Simulation summary

Task: estimate the LAK result for the (10-10) facet of beta-germanium(IV) nitride (space group P6<sub>3</sub>/m) (t<sub>film</sub> = 13.9 Å).
Answer: valence band maximum below the vacuum level 7.2 eV

Task: estimate the r2SCAN+D3(BJ) result for the (001) facet of monoclinic Na<sub>5</sub>InS<sub>4</sub> (space group P2<sub>1</sub>/m) (t<sub>film</sub> = 15.6 Å).
Answer: valence band maximum below the vacuum level 4.2 eV

Task: estimate the HSE06 result for the (100) facet of orthorhombic CsPb<sub>2</sub>Cl<sub>5</sub> (space group Immm) (t<sub>film</sub> = 10.8 Å).
Answer: valence band maximum below the vacuum level 6.8 eV

Task: estimate the LDA result for a nanosheet of rhombohedral VSe<sub>2</sub>H (space group R3m) (thickness 1 layer).
Answer: valence band maximum below the vacuum level 6.0 eV

Task: estimate the r2SCAN+D3(BJ) result for the (100) facet of tetragonal Na<sub>2</sub>TlPO<sub>4</sub> (space group I-42m) (t<sub>film</sub> = 11.2 Å).
Answer: valence band maximum below the vacuum level 6.0 eV

Q: What does r2SCAN+rVV10+SOC give for a sheet of Bi2SbGaTe6 (space group Pm) (1 layer) (remark: doubtful)?
A: The valence band maximum below the vacuum level is 5.1 eV.

Q: What does r²SCAN give for the (010) facet of monoclinic ordered InGaS<sub>0.5</sub>Te<sub>2.5</sub> (space group Cm) (t<sub>film</sub> = 8.3 Å)?
A: The valence band maximum below the vacuum level is 5.6 eV.

Q: What does HSE06 give for the (100) facet of orthorhombic ordered In<sub>0.8</sub>Ga<sub>0.2</sub>As<sub>0.2</sub>Sb<sub>0.8</sub> (space group Imm2) (t<sub>film</sub> = 9.0 Å)?
A: The valence band maximum below the vacuum level is 4.9 eV.

Task: estimate the HSE06 result for the (010) facet of double perovskite MgLa<sub>2</sub>PtO<sub>6</sub> (t<sub>film</sub> = 5.6 Å).
Answer: valence band maximum below the vacuum level 6.1 eV

Q: What does r²SCAN give for the (010) surface of PbSn2Te3 (space group Immm) (6.3 Å film)?
A: The valence band maximum below the vacuum level is 4.2 eV.

Task: estimate the optPBE-vdW result for a (11-20)-oriented film of ScCuO<sub>2</sub> (approx. thickness 10 Å, In instead of the outermost Sc).
Answer: valence band maximum below the vacuum level 4.7 eV

Q: What does r²SCAN give for a (100)-oriented film of BeTl<sub>2</sub>SiTe<sub>4</sub> (ca. 8 Å thick, in the ordered crystal's own setting, outermost Te sites occupied by Se)?
A: The valence band maximum below the vacuum level is 5.9 eV.

Task: estimate the r²SCAN result for the (010) surface of RbNa2Bi (space group Pmmn) (10.8 Å film).
Answer: valence band maximum below the vacuum level 2.8 eV

Task: estimate the r²SCAN result for In substituting for Zn in a sheet of SnZnS2 (1 in 8) (remark: doubtful).
Answer: valence band maximum below the vacuum level 5.2 eV

Task: estimate the HSE06 result for the (110) surface of BeCdO2 (space group I-42d) (6.5 Å film).
Answer: valence band maximum below the vacuum level 6.7 eV

Q: What does HSE06 give for the (10-11) facet of trigonal Sr<sub>2</sub>CN<sub>2</sub>F<sub>2</sub> (space group P-3m1) (t<sub>film</sub> = 9.6 Å)?
A: The valence band maximum below the vacuum level is 5.4 eV.

Task: estimate the LDA result for the (11-20) facet of hexagonal CaHgO<sub>2</sub> (space group P6<sub>3</sub>/mmc) (t<sub>film</sub> = 3.6 Å).
Answer: valence band maximum below the vacuum level 5.8 eV

Task: estimate the HSE06 result for the (001) facet of tetragonal K<sub>5</sub>HBr<sub>4</sub> (space group I4/mmm) (t<sub>film</sub> = 16.0 Å).
Answer: valence band maximum below the vacuum level 5.0 eV

Task: estimate the N12-SX result for the (10-10) facet of trigonal Rb<sub>2</sub>AgCoCl<sub>6</sub> (space group P-3m1) (t<sub>film</sub> = 5.9 Å).
Answer: valence band maximum below the vacuum level 5.7 eV

Task: estimate the HSE06 result for a (11-20)-oriented film of RbScS<sub>2</sub> (approx. thickness 10 Å, Cs instead of the outermost Rb).
Answer: valence band maximum below the vacuum level 4.6 eV

Task: estimate the HSE06 result for the (11-20) surface of Cd3HgS2Te2 (space group P3m1) (4.4 Å film).
Answer: valence band maximum below the vacuum level 6.2 eV

Task: estimate the rev-vdW-DF2 result for a sheet of Ca2SCl2 (space group R-3m) (1 layer).
Answer: valence band maximum below the vacuum level 7.2 eV

Q: What does LDA give for the (010) facet of monoclinic Ba<sub>2</sub>CaUO<sub>6</sub> (space group P2<sub>1</sub>/c) (t<sub>film</sub> = 6.1 Å)?
A: The valence band maximum below the vacuum level is 4.9 eV.

Task: estimate the HISS result for a nanosheet of ZrP<sub>2</sub>O<sub>6</sub>F<sub>2</sub>.
Answer: valence band maximum below the vacuum level 10.0 eV